Calculated properties

| crystal | space group | system | theory | Seebeck coefficient with 10¹⁹ electrons per cm³ at 300 K by AMSET [μV/K] | peak power factor with electrons at 300 K by AMSET [μW/(cm K²)] | peak power factor with electrons at 300 K by AMSET along the best axis [μW/(cm K²)] | ratio of the best axis's peak power factor with electrons at 300 K by AMSET to the worst axis's at that doping | peak figure of merit with electrons at 300 K for an assumed lattice |
|---|---|---|---|---|---|---|---|---|
| ScAlCO | P63mc | temperature: 300, bands: hse06, carriers: electrons, doping: 19 | AMSET (r2SCAN's bands fitted to HSE06's, without spin-orbit coupling) | -333 | 40.8 | 57.9 | 8.4 | 0.77 |